- Mo2WTe6 (Cm): DFT-HSE06 calculated E_g (direct) 1.33 eV
- LiMnAs (F-43m), transition: Néel: r2SCAN fit to orders, mean field mean-field Néel temperature T_N from energy mapping 371 K